formula	system	theory	remark	result
interstitial H near the Si$_{2}$N$_{2}$O/Si(001) interface	0.5 Å into the Si from interface 1, bonded to 1 Si at charge +1, bonded to 1 Si at charge -1	HSE06	one site in one model; a metastable level; includes a wider rearrangement of the stack; this method missed its lab check; includes rebonding	vertical transition level relative to the Si valence band maximum, q = 0 → +1 0.42 eV; energy gained by relaxing the defect in charge state +1 from the geometry of charge state 0 0.63 eV; mass-weighted structural difference between the equilibrium geometries in charge states +1 and 0 10.3 amu^½ Å
Si vacancy near the interface of ZrO$_{2}$/SiO$_{2}$ on (001)-oriented Si	1.7 Å into the Si from interface 1, the upper (001) face of Si against SiO2, at a site bonded to 4 Si	HSE06	one site in one model; one charge is only metastable; a nearby site is lower; a lower state of another sort isn't counted; includes a wider rearrangement of the stack; not converged with the cell's size; this method missed its lab check	vertical transition level relative to the Si valence band maximum, q = -2 → -1 0.99 eV; energy gained by relaxing the defect in charge state -1 from the geometry of charge state -2 0.19 eV; mass-weighted structural difference between the equilibrium geometries in charge states -1 and -2 2.1 amu^½ Å
near-interfacial oxygen vacancy in the SiO$_{2}$/Si(110) system	3.4 Å into the amorphous SiO2 from interface 2, at a site bonded to 2 Si	HSE06	one site in one model; a metastable level; the carrier is trapped on other atoms nearby; its rebonding leaves an atom further out short of a bond; this method missed its lab check	vertical transition level relative to the Si valence band maximum, q = +1 → +2 0.25 eV; energy gained by relaxing the defect in charge state +2 from the geometry of charge state +1 0.17 eV; mass-weighted structural difference between the equilibrium geometries in charge states +2 and +1 2.8 amu^½ Å
P replacing Si near the interface of Si$_{4}$O$_{5}$N$_{2}$ on Si(001)	1.6 Å into the amorphous Si4O5N2 from interface 2, at a site bonded to 1 N + 3 O	HSE06	one site in one model; one charge is only metastable; includes a wider rearrangement of the stack; this method missed its lab check; includes rebonding	vertical transition level relative to the Si valence band maximum, q = 0 → +1 0.31 eV; energy gained by relaxing the defect in charge state +1 from the geometry of charge state 0 1.18 eV; mass-weighted structural difference between the equilibrium geometries in charge states +1 and 0 14.2 amu^½ Å